DFT results

With r2SCAN+rVV10, we obtain for wurtzite GaN co-doped with Li (2.08% of cation sites) and Hf (4.17% of cation sites) (zero stress, one Ga45Hf2LiN48 SQS supercell, coherent switching path through the planar layered-hexagonal structure) a mean anion displacement relative to the cations of 1.267 Å and an effective charge of an anion over its travel of -2.97 e.
Calculations on wurtzite AlN co-doped with Zn (16.7% of cation sites) and Ti (16.7% of cation sites) ((0001) film, +1% biaxial strain, Al32Zn8Ti8N48 SQS cell, homogeneous polarization switching via the h-BN-like structure) with r2SCAN+rVV10 yield a mean anion displacement relative to the cations of 1.126 Å and an effective charge of an anion over its travel of -3.02 e.
Calculations on polar orthorhombic (Pca21) HfO2 with Sc on 6.25% of the cation sites and compensating vacancies on 1.56% of the O sites ((111) film, -3% biaxial strain, Hf30Sc2O63 SQS cell, homogeneous polarization switching with polar and spacer layers interchanged) with r2SCAN+rVV10 yield a mean anion displacement relative to the cations of 0.585 Å and an effective charge of an anion over its travel of -1.96 e.
Calculations on Hf0.75Zr0.25O2, polar orthorhombic Pca21 structure, O sublattice 6.25% vacant with no charge compensation (stress-free, single Hf24Zr8O60 special quasirandom structure, collective polarization reversal through the Pbcm intermediate with oxygen crossing the cation planes) with r2SCAN+rVV10 yield a mean anion displacement relative to the cations of 0.678 Å and an effective charge of an anion over its travel of -2.10 e.
With r2SCAN+rVV10, we obtain for wurtzite AlN with Dy on 25% of the cation sites (stress-free, one quasi-random Al36Dy12N48 cell, uniform polarization reversal through the layered hexagonal structure) a mean anion displacement relative to the cations of 1.139 Å and an effective charge of an anion over its travel of -2.99 e.
Calculations on polar orthorhombic (Pca21) Hf0.5Zr0.5O2 with Ho on 12.5% of the cation sites and compensating vacancies on 3.12% of the O sites (stress-free, one quasi-random Hf14Zr14Ho4O62 cell, uniform polarization reversal with oxygen crossing the cation planes, through Pbcm) with r2SCAN+rVV10 yield a mean anion displacement relative to the cations of 0.773 Å and an effective charge of an anion over its travel of -2.01 e.
Calculations on Hf0.5Zr0.5O2, polar orthorhombic Pca21 structure, O sublattice 1.56% vacant with no charge compensation ((111) film, +2% biaxial strain, Hf16Zr16O63 SQS cell, homogeneous polarization switching via Pbcm with O crossing the cation planes) with r2SCAN+rVV10 yield a mean anion displacement relative to the cations of 0.746 Å and an effective charge of an anion over its travel of -2.04 e.
With r2SCAN+rVV10, we obtain for polar orthorhombic (Pca21) Hf0.5Zr0.5O2 with Al on 6.25% of the cation sites and compensating vacancies on 1.56% of the O sites (+1% biaxially strained (001) film, disorder represented by a single Hf15Zr15Al2O63 SQS, concerted polarization flip along the tetragonal pathway) (remark: the tetragonal structure is distorted) a mean anion displacement relative to the cations of 0.439 Å and an effective charge of an anion over its travel of -1.92 e.
With r2SCAN+rVV10, we obtain for polar orthorhombic (Pca21) ZrO2 with Be on 3.12% of the cation sites and compensating vacancies on 1.56% of the O sites ((111) film, +2% biaxial strain, Zr31BeO63 SQS cell, homogeneous polarization switching with polar and spacer layers interchanged) a mean anion displacement relative to the cations of 0.431 Å and an effective charge of an anion over its travel of -2.02 e.
Calculations on Al,Ta-codoped polar orthorhombic HfO2 (Pca2₁) with 6.25% Al and 6.25% Ta on the cation sites ((001) film, -2% biaxial strain, Hf28Al2Ta2O64 SQS cell, homogeneous polarization switching with polar and spacer layers interchanged) with r2SCAN+rVV10 yield a mean anion displacement relative to the cations of 0.556 Å and an effective charge of an anion over its travel of -2.03 e.
Calculations on Sc,V-codoped polar orthorhombic ZrO2 (Pca2₁) with 3.12% Sc and 3.12% V on the cation sites (stress-free, single Zr30ScVO64 special quasirandom structure, collective polarization reversal through the Pbcm intermediate with oxygen crossing the cation planes) with r2SCAN+rVV10 yield a mean anion displacement relative to the cations of 0.741 Å and an effective charge of an anion over its travel of -2.03 e.
With r2SCAN+rVV10, we obtain for wurtzite-structure Al0.75Sc0.25N with 6.25% cation-site occupancy by hafnium and 2.08% charge-compensating metal-site vacancies ((0001) film, -2% biaxial strain, Al32Sc12Hf3N48 SQS cell, homogeneous polarization switching via the h-BN-like structure) a mean anion displacement relative to the cations of 1.089 Å and an effective charge of an anion over its travel of -2.96 e.
Calculations on polar orthorhombic Hf0.75Zr0.25O2 with Ti substituting for 3.12% of the cations (mechanically free, single SQS configuration Hf23Zr8TiO64, uniform polarization flip, spacer layers turn polar and polar layers turn into spacers) with r2SCAN+rVV10 yield a mean anion displacement relative to the cations of 0.571 Å and an effective charge of an anion over its travel of -1.96 e.